## P at the Σ3 (111)[1-10] symmetric tilt grain boundary in bcc W, interstitial, 1.44 solute atoms per nm²
r²SCAN results
smallest distance between an phosphorus atom and any tungsten atom: 2.25 Å
Bader partial charge on the P solute: -1.06 e
dilation normal to the GB plane relative to the clean GB: 0.13 Å

## layer of adsorbed C2H5C5H4 on a Ru(101̄5) slab, 1.69 nm² surface supercell
rev-vdW-DF2 results
WF at 2.4 per nm²: 3.58 eV
mean Bader partial charge summed over each adsorbate, at 2.4 adsorbates per square nanometer: -0.41 e
WF at 3.0 per nm²: 3.76 eV
mean Bader partial charge summed over each adsorbate, at 3.0 adsorbates per square nanometer: -0.37 e
WF at 4.1 per nm²: 3.72 eV
mean Bader partial charge summed over each adsorbate, at 4.1 adsorbates per square nanometer: -0.41 e

## single In atom adsorbed on clean InP(110)
transition-state theory on rev-vdW-DF2 with r2SCAN+rVV10's prefactor results
remark: the same calculation in r2SCAN+rVV10 missed its lab check on barriers
adatom hop rate per path along the easy diffusion direction at 25 °C: 1.9e+09 s⁻¹
adatom hop rate per path along the easy diffusion direction at 100 °C: 7.1e+09 s⁻¹
adatom hop rate per path along the easy diffusion direction at 250 °C: 3.2e+10 s⁻¹

## amorphous Ga-Zn mixed oxide with a molar Ga-to-Zn ratio of 1:2, Zn atom (bonded to 4 O; 3.27 Å from the defect) at an O vacancy holding one H (charge +1; as H on metal; the missing O was bonded to 4 Zn; nearest metals Zn at 1.8 Å, Zn at 2.0 Å, Zn at 2.5 Å, Zn at 3.0 Å and Ga at 3.0 Å)
LAK on r2SCAN geometries results
remark: such values missed their lab check; a learned potential made the glass
⁶⁷Zn NMR quadrupolar coupling parameter C_Q: 28.5 MHz

## the gas-phase ion-pair formation e⁻ + InMe(OAc) → InMe⁺ + OAc⁻ + e⁻
CCSD(T)//ωB97X-D3(BJ) results
remark: not checked against measurements
thermochemical reaction threshold ΔE(0 K): 7.10 eV

## the gas-phase ion-pair formation e⁻ + GeCl3(NC4H8) → GeCl2(NC4H8)⁺ + Cl⁻ + e⁻, ligand: pyrrolidino
ωB97M-V//ωB97X-D3(BJ) results
remark: not checked against measurements
thermochemical reaction threshold ΔE(0 K): 7.43 eV

## amorphous SiO₂ with 4.1 OH/nm², reaction [C2H3O2]* + Ru(dmpd)2 → dmpd* + [C2H3O2]Ru(dmpd) (Ru(dmpd)2 = bis(2,4-dimethylpentadienyl)ruthenium) at a full inhibitor layer of acetic acid (bound by AcOH + OH* → C2H3O2* + H2O; 3.4 per nm²), less one molecule per cell,, 1.45 nm² surface unit cell
HSE06-D3(BJ)//r2SCAN+rVV10 results
remark: not checked against measurements; one patch of a glass that a learned potential made; the slab has a lower form
overall energy change of reaction from isolated reactants to isolated products: 1.54 eV

## monoclinic hafnium dioxide in P2₁/c, No. 14, point defect Sn_Hf, charge +1, spin 1/2, about C1 symmetry, nucleus: O with 3 Hf at 2.04 to 2.20 Å, 2.65 Å from the atom with the most spin
r2SCAN on HSE06 geometries results
remark: in a test radical the isotropic part was over 25% off the all-electron value
Fermi contact hyperfine coupling a_iso of ¹⁷O: -17.8 MHz
anisotropic ¹⁷O hyperfine coupling constant b (A∥ = a + 2b): -17.3 MHz

## gaseous SF2Cl, name: chlorodifluorosulfur
CCSD(T)//ωB97X-D3(BJ) results
IP_ad: 8.05 eV
adiabatic electron affinity EA_ad: 3.53 eV

## elemental silicon-I, point defect Sc_Si, lowest-energy structure taken separately for each charge
HSE results
(0/-1) charge transition level above the VBM at -1.5% hydrostatic volume change: 0.390 eV
(0/-1) charge transition level above the VBM at +1.5% hydrostatic volume change: 0.340 eV
charge transition level ε(0/-1) relative to the VBM at -2% biaxial strain in the (001) plane, most favorable defect orientation: 0.347 eV
charge transition level ε(0/-1) relative to the VBM at +2% biaxial strain in the (001) plane, most favorable defect orientation: 0.174 eV
(0/-1) charge transition level above the VBM at -1% strain under uniaxial stress along [110], most favorable defect orientation: 0.308 eV
(0/-1) charge transition level above the VBM at +1% strain under uniaxial stress along [110], most favorable defect orientation: 0.317 eV

## reaction dmap* → CH3N(CH3)CHCH(CH3)O* + H* on Ni/Si-terminated NiSi(111), dmap: 1-dimethylamino-2-propoxide
RPBE//rev-vdW-DF2 results
remark: not checked against measurements
reaction energy E_rxn, non-interacting separate adsorbates: -0.10 eV

## clean α-Al₂O₃(0001), B atom (bonded to 3 F, and to O of the surface) of intact adsorbed BF3, 0.73 nm⁻² coverage
r2SCAN ΔSCF on r2SCAN+rVV10 geometries results
remark: its lab check passed, but had no case like this; partly dissociated, with a bond stretched by over 18%
E_B(B 1s) (adsorbate-free surface E_vac = 0, calibrated to one experimental line): 199.68 eV

## an adlayer of CH3C on Al/Ir-terminated IrAl(110), 1.02 nm² cell
optB88-vdW//rev-vdW-DF2 results
remark: not checked against measurements; at best metastable in rev-vdW-DF2; a forced packing, past saturation; lies above a mixture of thinner and denser layers in rev-vdW-DF2
E_form per adsorbate (mean, 10.8 nm⁻², reference states CH₄(g), H₂(g)): 2.91 eV

## gaseous AlHFCl⁻, doublet, anion of: chlorofluorohydridoaluminium
ωB97X-D3(BJ) results
spin population (Hirshfeld) of the fluorine atom: 0.04
spin population (Hirshfeld) of the chlorine atom: 0.07

## Ge(NCO)₃⁺ + NCO + 2e⁻ channel in electron ionization of gas-phase Ge(NCO)₄
B2GP-PLYP-D3(BJ)//ωB97X-D3(BJ) results
remark: not checked against measurements
thermochemical reaction threshold ΔE(0 K): 12.32 eV

## low-density a-InGaZnO₄ model with ρ = 4.75 g·cm⁻³, O atom (bonded to 2 Ga and 1 Zn; 2.92 Å from the defect) at interstitial H (charge -1; as a hydroxyl; nearest metals Ga at 2.4 Å, In at 2.5 Å, In at 2.6 Å, In at 2.8 Å and Ga at 3.0 Å)
r²SCAN results
remark: such values missed their lab check; a learned potential made the glass; it may ionize in a larger cell; metals trap two of the electrons, and in HSE06 such forms are almost never as stable as charge +1
¹⁷O NMR quadrupolar coupling parameter C_Q: 4.49 MHz
asymmetry parameter η of the electric field gradient tensor: 0.23

## TaC in Fm-3m, Cl trapped at a vacancy of Ta, Cl next to 5 Ta and 9 C, host C displaced off the lattice sites
r²SCAN results
closest Cl-Ta contact: 2.48 Å
closest Cl-C contact: 2.77 Å
Cl offset from the closest perfect-lattice C position (a vacancy): 0.16 Å
shortest Cl–V_Ta distance: 2.1 Å

## reaction Si(CH₃)₃(NHSi(NH₂)₃) + HF → Si(CH₃)₃(NH₂) + SiF(NH₂)₃ in aqueous solution, in pure water, 1 M undissociated molecules, continuum solvation only
r2SCAN-D4/SMD//B3LYP-D4 results
remark: checked against only a few measurements; the continuum hydrates HF too weakly
free energy of reaction ΔG_r (T = 25 °C): -92.2 kJ/mol

## H⁻ + IrHCl₂⁺ ion-pair channel of gas-phase IrH₂Cl₂ under electron impact
PBE0-D3(BJ)//ωB97X-D3(BJ) results
remark: not checked against measurements
thermochemical reaction threshold ΔE(0 K): 11.65 eV

## a-InGaZnO (In:Ga:Zn = 3:1:2), O atom (bonded to 3 In and 1 Ga; 3.25 Å from the defect) at an O vacancy (charge 0; the missing O was bonded to 2 In, 1 Ga and 1 Zn; nearest metals Ga at 1.5 Å, In at 1.9 Å, Zn at 2.0 Å, In at 2.6 Å and Ga at 3.0 Å)
r²SCAN results
remark: such values missed their lab check; a learned potential made the glass
¹⁷O NMR quadrupolar coupling parameter C_Q: -2.64 MHz
asymmetry parameter η of the electric field gradient tensor: 0.50

## gaseous LaCl3, name: lanthanum trichloride
binary-encounter-Bethe (BEB) theory on Hartree-Fock orbitals with an ωB97M-V threshold results
remark: not checked against measurements; Hartree-Fock's electronic state may differ from DFT's
k_iz (Maxwellian, T_e = 2 eV): 2.9e-16 m³/s
k_iz (Maxwellian, T_e = 3 eV): 2.8e-15 m³/s
k_iz (Maxwellian, T_e = 5 eV): 2e-14 m³/s
k_iz (Maxwellian, T_e = 10 eV): 1e-13 m³/s

## clean MgO(100) surface, surface Mg atom (bonded to 5 O, and to Cl of the adsorbate; level with the adsorbate-free surface's top heavy atom; one of 4 alike) beside intact adsorbed HfCl4, 0.71 nm⁻² coverage
PBEsol ΔSCF on r2SCAN+rVV10 geometries results
remark: its lab check passed, but had no case like this; its calibration, in a metal, may not carry over; a bond of the surface opens
E_B(Mg 2p3/2) (adsorbate-free surface E_vac = 0, calibrated to one experimental line): 53.86 eV

## cyclic adsorbate cyclo[CH₂CHCHCHCHCH] on a Rh(111) slab
rev-vdW-DF2 results
q_Bader(ads): -0.09 e
adsorbate-induced work function change, one adsorbate per 1.01 nm²: -1.06 eV
highest harmonic vibrational frequency of the adsorbate: 3031 cm⁻¹

## ZrN in Fm-3m, Cu migration by the vacancy mechanism, on N's site, paired with a vacancy of N
optB86b-vdW on r2SCAN geometries results
remark: not checked against measurements; activation energies built on it missed their lab check
migration energy for three-dimensional diffusion: 3.09 eV
energy of the highest solute–vacancy exchange transition state above the lowest-energy solute–vacancy pair: 2.90 eV

## a-SiCN:H (39 at.% H, Si₃₆N₂₂C₂₈H₅₄), reaction Si-N + H2S → Si-SH + H-N of one molecule with one Si-N bond, one site picked for a low TS, d(Si–N) = 1.71 Å, CN(attacked Si) = 4 N, CN(leaving N) = 1 H + 2 Si, angles to the bond at N = 112°, 127°
transition-state theory on r2SCAN+rVV10 results
remark: not checked against measurements; the glass is a bond-switching model; rough, as the saddle's unstable mode wasn't resolved; the attacked bond doesn't fully break; a higher saddle may lie on the way; the product is barely a minimum; no tunnelling or back reaction
log10 of the pre-exponential factor in s⁻¹ at 25 °C, including the zero-point contribution: 9.9
log10 rate coefficient (s⁻¹, molecule already at the bond, 400 °C): 6.5
log₁₀ k_eff (effective rate per bond in s⁻¹, equilibrium with 1 bar gas, 400 °C): 2.3
log10 of the pre-exponential factor in s⁻¹ at 400 °C, including the zero-point contribution: 10.6
log10 rate coefficient (s⁻¹, molecule already at the bond, 900 °C): 8.4
log₁₀ k_eff (effective rate per bond in s⁻¹, equilibrium with 1 bar gas, 900 °C): 3.4

## TiSi2 in Fddd, (011) surface, outer planes as cut: Ti2/Si2/Si2/Ti2 at depths of 0.0/1.0/2.0/3.0 Å, axes: 4.8 × 8.3 × 8.5 Å
RPBE//rev-vdW-DF2 results
remark: not checked against measurements
electron work function: 2.74 eV
measured: TiSi2 (Fddd): work function 4 eV (approximate mid-value of reported values)

## an intermediate of the gas-phase protolysis RhCl(CO)2 + N2H4 → Rh(NH2NH)(CO)2 + HCl, singlet, whose only reacting bonds are the old H-N and the new Rh-N
ωB97X-D3(BJ) results
H–Cl separation for the bond created by the reaction: 2.00 Å
Mayer bond order (MBO) of the H–Cl bond created during the reaction: 0.26

## SiF4 adsorbed on amorphous Si3N4 with 4.3 NH2 and 4.3 NH per nm², coverage 0.86 per nm², reacted: split into SiF3 (on N) and F (on Si), 1 Si-F bond opened
r2SCAN+rVV10 results
remark: not checked against measurements; one small patch, and a learned potential made the glass; the surface is metastable, as it has a lower form; other products may be lower
energy of reactive adsorption from the gas phase, negative for exothermic adsorption: -1.27 eV

## the gas-phase reaction CoEt(CO)4 → CoEt(CO)3 + CO
a collision-limit estimate on ωB97M(2)//PBE0-D3(BJ) results
remark: not checked against measurements
upper-limit estimate of log10(k_∞ / s⁻¹) at T = 200 °C: 6.0
upper-limit estimate of log10(k_∞ / s⁻¹) at T = 300 °C: 8.0
upper-limit estimate of log10(k_∞ / s⁻¹) at T = 400 °C: 9.4

## W-doped Σ19 (116)[11̄0] symmetric tilt grain boundary of bcc Mo, solute concentration per unit boundary area: 1.63 nm⁻²
r²SCAN results
remark: this method missed its lab check; the solute's site lies off the boundary plane
strongest-binding-site segregation energy, relative to the most stable site in bulk Mo (negative if bound): 0.00 eV

## reaction RuI* → Ru* + I* on Ru/Si-terminated CsCl-type RuSi(110)
harmonic transition-state theory on RPBE//rev-vdW-DF2 results
log10 of the forward rate constant in s⁻¹ at 200 °C: 7.3
log10 of the forward rate constant in s⁻¹ at 300 °C: 8.1
log10 of the forward rate constant in s⁻¹ at 400 °C: 8.8
log10 k_b (s⁻¹ per site, unit coverages) at 300 °C: 10.9

## the reaction Ir(acac)(CO)* → Ir(CO)* + acac* on Ir(211), acac: acetylacetonate
rev-vdW-DF2 results
remark: this method missed its lab check; the barrier may be too low, as DFT didn't follow the whole path
E_TS − E_IS, with the adsorbed reactant as initial state: 0.40 eV